Computed values

Formula  Case  Method  Remark  Mean reaction energy (from zero up to this coverage) [eV]
(101̄0)-oriented β-phase Si₃N₄ with 3 F in place of each of 6.0 N atoms per nm² of its originally bare surface  reaction N(surface) + 3/2 F2(g) → 3 F(surface) + 1/2 N2(g), periodic surface cell, 1.32 nm² in area  r²SCAN+rVV10  not checked against measurements; a rebuilt layer, which a real surface needn't reach  -12.61